Formula & Symmetry & Functional & Result \\
\hline
CaLaAl$_{4}$Si$_{4}$ & P$\bar{3}$m1 & r²SCAN & formation energy -0.41 eV atom⁻¹ \\
AgGaSnSiP$_{4}$ & Pc & r²SCAN & average volume per atom 21.4 Å³/atom \\